When AlGaP2 (R3m) (-3% (0001) biaxial strain) is calculated with DFT (LDA), the strain-induced change in total energy is 22.81 meV atom⁻¹ and the mean biaxial stress (tension positive) is -6.236 GPa.